DFT results

* YAg5Te4 (space group P-1): r²SCAN+rVV10 heat of formation -0.45 eV per atom
* ordered BeSe0.75S0.25 (space group I-42m): HSE06 heat of formation -0.99 eV per atom
* Li5Ag4CuSc6In4O20 (space group C2/m): r2SCAN heat of formation -2.32 eV per atom
* Y7InN7 (space group I4/mmm): r2SCAN heat of formation -1.79 eV per atom